First-principles data

Compound, Space group, Case, Functional, Remark, Result, lab value
FeSi, Pm-3m, -, MACE-MPA-0 (machine-learned potential), -, volume 10 Å³ per atom, -
ZnSnSe3, R-3, -, DFT (PBEsol), doubtful: the gap is so narrow that the bands may be inverted, electron effective mass 0.06 electron masses, -
YbPdAs, "P-62m, hexagonal", -, MACE-MPA-0 (machine-learned potential), -, volume 19 Å³ per atom, -
Mn2CoPd6, "Fmmm, orthorhombic", -, DFT (PBEsol), -, magnetic moment 1.2 μB per atom, -
Ce2IrGe, P21/m, on the lattice of La2IrGe, DFT (PBEsol), -, theoretical band gap 0.0 eV, -
magnesium bromide, "I-42d, tetragonal", -, HSE06 hybrid DFT, -, theoretical smallest direct gap 5.556 eV, MgBr2 (P-3m1): band gap 8.2 eV
ruthenium monoboride, "P-6m2, hexagonal", under uniaxial strain of -0.8% in the [11-20] direction, AM05, -, density of states within about 0.2 eV of the Fermi level 0.276 states/eV per atom; mean Fermi velocity 6.595 10⁵ m/s, -
neptunium monophosphide, "Fm-3m, cubic", -, SevenNet-0 (machine-learned potential), -, shear modulus (Hill average) 37.80 GPa; Young's modulus (Hill average) 96.37 GPa; elastic constant C11 170.5 GPa; elastic constant C12 21.77 GPa; elastic constant C44 23.16 GPa; Poisson's ratio (Hill average) 0.275, -
calcium orthostannate, "Pbam, orthorhombic", "(100) biaxial strain, ε = +1%", PET-MAD-S 1.6 (machine-learned potential), -, "energy relative to the unstrained cell 1.988 meV/atom; mean in-plane stress, positive in tension 2.444 GPa", -
AgAlSe2O8, "C2/m, monoclinic", at 2 gigapascals, HSE06 hybrid DFT, -, longest distance from Ag to its first shell of neighbours 2.468 Å; change in volume -7.311 %, -
Cs2CuIrCl6, Fm-3m, -, DFT (PBEsol), -, formation energy -1.1 eV per atom, -
Y4ScP5, I4/m, -, DFT-LDA, -, density of states within about 0.2 eV of the Fermi level 0.121 states/eV per atom, -
Li8SnGeO8, "Amm2, orthorhombic", -, GW (G0W0 from r2SCAN), -, theoretical band gap 6.1 eV, -
Y3ScGeBiS2, "Pm, monoclinic", -, DFT-LDA, doubtful: it includes the strain energy of another functional's geometry, formation energy -1.5 eV per atom, -
ZrCo5, "P6/mmm, hexagonal", -, LDA (VWN), -, density of states within about 0.2 eV of the Fermi level 1.841 states/eV per atom; spin polarisation near the Fermi level -44.62 %; largest spin moment on one atom 1.208 μB, -
Ba2HgSe2F2, "P-4m2, tetragonal", -, WC, -, formation energy -2.3 eV per atom, -
TaMoS2Se2, -, "atomically thin sheet, uniaxial strain εxx = +2%, x ∥ shortest lattice vector", r2SCAN+rVV10, doubtful, work function 6.0 eV, -
Pb3STe2, "Immm, orthorhombic", "(010) biaxial strain, ε = +3%", DFT (PBEsol), -, volume 33 Å³ per atom, -
Sr2RhCdN, "P4/mmm, tetragonal", under uniaxial strain of +2% in the [001] direction, r2SCAN meta-GGA, -, "density of states within about 0.2 eV of the Fermi level 0.385 states/eV per atom; energy relative to the unstrained cell 5.972 meV/atom; uniaxial stress, positive in tension 4.182 GPa", -
KBa2O6I, Fm-3m, -, HSE06 hybrid DFT, -, theoretical smallest direct gap 5.085 eV, -
NbWMoSe6, "P3m1, trigonal", -, rVV10, -, formation energy -0.6 eV per atom, -
InGa3PSb3, "Amm2, orthorhombic", "(100) biaxial strain, ε = +3%", rSCAN, -, reflectance at 589 nm 40.42 %; refractive index at 589 nm 4.009; extinction coefficient at 589 nm 1.352; refractive index at 193 nm 0.888; extinction coefficient at 193 nm 2.299, -
GdY2Ag3In3, "Amm2, orthorhombic", "(001) biaxial strain, ε = +1%", DFT (PBEsol), -, lattice constant a 4.049 Å; lattice constant b 13.40 Å; lattice constant c 7.591 Å; density 8.092 g/cm³; mean distance to the nearest neighbour 2.919 Å; shortest distance from In to its first shell of neighbours 2.810 Å, -
Co4PtPd2Ni3, "P4mm, tetragonal", -, AM05, -, magnetic moment 1.0 μB per atom, -
Ca4Ni4Si3Ge, "R3, rhombohedral", lattice parameters set to Ca4Pt4Si3Ge values, DFT-LDA, -, density of states within about 0.4 eV of the Fermi level 0.418 states/eV per atom, -
carbon tetrachloride, "I-42m, tetragonal", -, evGW@r2SCAN, -, theoretical smallest direct gap 9.493 eV; median energy of the optical transitions 16.55 eV, -
Co4ZnGaN2, "P-6m2, hexagonal", -, DFT (PBEsol), -, volume 10 Å³ per atom, -
Nb3ZrSi2Sn2, "P-6m2, hexagonal", -, PET-OMat-S (machine-learned potential), -, lowest optical phonon at the zone centre (negative if imaginary) 50.29 cm⁻¹, -
PbSi6CGe6, "Cm, monoclinic", -, PET-OMAD-S (machine-learned potential), -, shear modulus (Hill average) 41.56 GPa; Young's modulus (Hill average) 105.6 GPa; Poisson's ratio (Hill average) 0.270; longitudinal speed of sound in a polycrystal 5.222 km/s; transverse speed of sound in a polycrystal 2.930 km/s; elastic Debye temperature 356.6 K, -
V2CrP6, P6/mmm, -, r2SCAN+SOC, -, density of states within about 0.2 eV of the Fermi level 0.904 states/eV per atom, -
perfluoronaphthalene (C10F8), -, -, rev-vdW-DF2, -, hole mass (harmonic mean over directions) 6.577 m_e, -
IrCu2Ni, "I4/mmm, tetragonal", -, DFT (PBEsol), -, magnetic moment 0.2 μB per atom, -